hexagonal close-packed rhodium, at p = 12 GPa / MN15-L / DOS within ~0.2 eV of EF: 1.538 states/eV per atom
CoTi3 (Immm), +4.5% shear deformation between [100] and [001] / r²SCAN-L / DOS within ~0.2 eV of EF: 1.192 states/eV per atom / avg. Fermi velocity vF: 2.368 10⁵ m/s / E(ε) − E(0): 6.593 meV per atom / shear stress component: 3.108 GPa
RuTa3 (Pm-3n) / rMS-RPBEl / volume: 16.8 A^3/atom
CaClI (C2/m) / SevenNet-l3i5+D3(BJ) (machine-learned potential) / volume: 33.7 A^3/atom
AuPdZn10 (C2/m) / PET-OMat-S (machine-learned potential) / bulk modulus B: 85 GPa
F6HgPt (R-3) / r²SCAN+rVV10 / formation energy from the elements: -1.61 eV per atom
N3ScZr2 (C2/m) / HISS / volume: 11.6 A^3/atom
ZrCoGe (P4/nmm) / PBEsol / lowest optical-branch frequency at the BZ center (negative for an imaginary mode): 120.1 cm-1
Fe2NiPb (F-43m) / PET-OMat-S (machine-learned potential) / volume: 14.4 A^3/atom
HfZrAl (Pm) / PBEsol / DOS within ~0.4 eV of EF: 0.805 states/eV per atom / highest zone-center phonon frequency of the computed cell: 325.3 cm-1 / energy relative to the composition-weighted average of Zr2Al and Hf2Al in their P-62m forms: 10.01 meV per atom
Rb4OBrI (I4mm) / optB88-vdW / electron effective mass: 0.33 mₑ
VPd2Pt (P4/mmm), -1.6% biaxial strain in the (100) plane / PBEsol / calculated electronic band gap: 0.00 eV
CoBiS (Pmn21) / HSE06 / lowest optical-branch frequency at the BZ center (negative for an imaginary mode): 91.03 cm-1
CaGaNi2 (P6_3/mmc) / WC / DOS within ~0.2 eV of EF: 0.601 states/eV per atom
LiNaPbSe4Zn (Pc) / r2SCAN / lowest optical-branch frequency at the BZ center (negative for an imaginary mode): 35.32 cm-1
beryllium sulfide (BeS) (P4_2/mnm), (001) in-plane biaxial strain of +3% / r2SCAN / lowest optical-branch frequency at the BZ center (negative for an imaginary mode): 90.17 cm-1 / lattice thermal conductivity (κxx + κyy + κzz)/3 at 300 K: 49.56 W/m-K / κph(300 K) perpendicular to the c axis: 39.12 W/m-K / lattice thermal conductivity κL along c at 300 K: 70.45 W/m-K / average lattice thermal conductivity of the isotopically pure crystal at 300 K: 51.30 W/m-K
ordered In0.8Al0.2P (I-4m2) / GAM / electron effective mass: 0.12 mₑ
AlNbO6Pb2 (P4/mmm) / optB88-vdW (remark: doubtful: it includes the strain energy of another functional's geometry) / formation energy from the elements: -2.42 eV per atom
ordered Si0.5Ge0.25Sn0.25 (P3m1) / PBEsol / formation energy from the elements: 0.11 eV per atom
AlAuPd2 (P4/mmm) / r2SCAN / cell parameter a: 2.930 Å / cell parameter along the c axis: 7.058 Å / density ρ: 11.97 g/cm³ / average nearest-neighbor distance: 2.649 Å
Ag2CdSnS3Se (Cm) / r2SCAN / lowest optical-branch frequency at the BZ center (negative for an imaginary mode): 31.95 cm-1
In3PdSr2 (Cm) / r2SCAN / electron-phonon coupling constant λ: 0.274 / electron mean free path λ (300 K): 12.46 nm
Ru2TaW3 (Cmmm), lattice parameters set to TaW3Ag2 values / HSE06 / DOS within ~0.2 eV of EF: 0.858 states/eV per atom
MnPSe (Pmn21) / PBEsol / volume: 14.0 A^3/atom